Simulation summary

crystal, case, functional, result
third transition state in the aqueous oxidation of the Si-As bond of SiH2(OH)-AsH2 (a cluster model of arsenic-doped silicon) by peracetic acid, "3 further explicit waters, etchant at 1 mol/L, multistep oxidation; at this point: Si-As breaks", ωB97M-V/SMD//B3LYP-D4, Wiberg bond order between the central Si and the leaving As 0.49; IAO-derived charge of the silicon center 1.17 e; IAO partial charge of the leaving arsenic atom 0.77 e
the intermediate in the aqueous cleavage of the Si-As bond of SiH2(OH)-AsH2 (a cluster model of arsenic-doped silicon) by HF2⁻, "3 further explicit waters, etchant at 1 mol/L, associative path; at this point: adduct", ωB97M-V/SMD//B3LYP-D4, "Wiberg bond order between the central Si and the leaving As 0.92; IAO-derived charge of the silicon center 1.04 e; IAO partial charge of the leaving arsenic atom -0.16 e; WBI(Si–F, new bond) 0.43"
second transition state in the aqueous oxidation of the Si-As bond of SiH2(OH)-AsH2 (a cluster model of arsenic-doped silicon) by peracetic acid, "3 further explicit waters, etchant at 1 mol/L, multistep oxidation; at this point: Si-O forms", ωB97M-V/SMD//B3LYP-D4, Wiberg bond order between the central Si and the leaving As 0.76; IAO-derived charge of the silicon center 1.03 e; IAO partial charge of the leaving arsenic atom 0.92 e; Wiberg bond index of the forming Si–O bond 0.12
the second transition state in the aqueous cleavage of the Si-As bond of Si(OH)3-AsH2 (a cluster model of arsenic-doped silicon) by HF, "3 further explicit waters, etchant at 1 mol/L, associative path; at this point: Si-As breaks", ωB97M-V/SMD//B3LYP-D4, Wiberg bond order between the central Si and the leaving As 0.28; IAO-derived charge of the silicon center 1.90 e; IAO partial charge of the leaving arsenic atom -0.58 e
second transition state in the aqueous oxidation of the Si-As bond of SiH2(OH)-AsH2 (a cluster model of arsenic-doped silicon) by HO2⁻, "3 further explicit waters, etchant at 1 mol/L, multistep oxidation; at this point: As-O forms, Si-As breaks, O-O breaks and H transfer", ωB97M-V/SMD//B3LYP-D4, Wiberg bond order between the central Si and the leaving As 0.55; IAO-derived charge of the silicon center 1.13 e; IAO partial charge of the leaving arsenic atom -0.26 e
second transition state in the aqueous cleavage of the Si-As bond of SiH2(OH)-AsH2 (a cluster model of arsenic-doped silicon) by OH⁻, "3 further explicit waters, etchant at 1 mol/L, associative path; at this point: Si-As breaks", ωB97M-V/SMD//B3LYP-D4, Wiberg bond order between the central Si and the leaving As 0.29; IAO-derived charge of the silicon center 1.28 e; IAO partial charge of the leaving arsenic atom -0.64 e